Simulation summary

r²SCAN gives an O atom (bonded to 1 In, 1 Ga and 1 Zn; 3.04 Å from the defect) at an O vacancy (charge 0; the missing O was bonded to 2 Ga and 2 Zn; nearest metals Ga at 1.5 Å, Ga at 1.6 Å, Zn at 2.5 Å, Zn at 3.3 Å and Zn at 3.6 Å) in underdense amorphous InGaZnO4 of density 5.24 g/cm³ (remark: such values missed their lab check; a learned potential made the glass) a ¹⁷O NMR quadrupolar coupling parameter C_Q of -4.42 MHz and a quadrupolar asymmetry parameter ηQ of 0.88.
r²SCAN gives an O atom (bonded to 1 In and 2 Zn; 1.62 Å from the defect) at interstitial H (charge +1; as a hydroxyl; nearest metals Zn at 2.4 Å, Ga at 2.4 Å, In at 2.7 Å, Zn at 3.1 Å and In at 3.1 Å) in amorphous In-Ga-Zn oxide (In:Ga:Zn = 1:3:2) (remark: such values missed their lab check; a learned potential made the glass) a ¹⁷O NMR quadrupolar coupling parameter C_Q of 3.90 MHz and a quadrupolar asymmetry parameter ηQ of 0.72.
HSE06 on r2SCAN geometries predicts that an O atom (bonded to 2 In and 2 Zn; 3.02 Å from the defect) at an O vacancy holding one H (charge +1; as H on metal; the missing O was bonded to 3 In and 1 Zn; nearest metals Zn at 1.7 Å, In at 2.2 Å, In at 2.5 Å, In at 2.6 Å and In at 3.4 Å) in amorphous In-Ga-Zn oxide (In:Ga:Zn = 3:1:2) (remark: such values missed their lab check; a learned potential made the glass; includes a lasting rearrangement of the glass) has a ¹⁷O NMR quadrupolar coupling parameter C_Q of 3.37 MHz.